HSE12s predicts that tetragonal TiNi₄Al₅ (110) (P4/mmm, No. 123) (d_slab = 8.0 Å) (remark: doubtful: it includes the strain energy of another functional's geometry) has a surface energy of 1.83 J/m2.
r2SCAN+rVV10 gives monoclinic Y₂IrNi (010) (P2₁/m, No. 11) (d_slab = 6.1 Å) a surface energy of 1.71 J/m2.
DFT-PBEsol gives tetragonal Ti₂CuH₂ (100) (I4/mmm, No. 139) (d_slab = 9.3 Å) a surface energy of 2.02 J/m2.
DFT-PBEsol predicts that the (110) surface of Rh2NiAl (Fm-3m) (10.4 Å film) has a surface energy of 2.22 J/m2.
DFT-PBEsol predicts that orthorhombic ordered In₀.₅Ga₀.₅P₀.₅As₀.₅ (010) (Pmm2, No. 25) (d_slab = 10.2 Å) has a surface energy of 0.66 J/m2.
BEEF-vdW gives tetragonal Zr₂CrZn (110) (P4/mmm, No. 123) (d_slab = 6.9 Å) (remark: doubtful: it includes the strain energy of another functional's geometry) a surface energy of 1.80 J/m2.
DFT (LDA) predicts that orthorhombic Y₃CuO (100) (Cmcm, No. 63) (d_slab = 7.1 Å) (remark: doubtful: it includes the strain energy of another functional's geometry) has a surface energy of 1.42 J/m2.
DFT-PBEsol predicts that orthorhombic In₃P₂Sb (110) (Cmc2₁, No. 36) (d_slab = 12.7 Å) has a surface energy of 0.47 J/m2.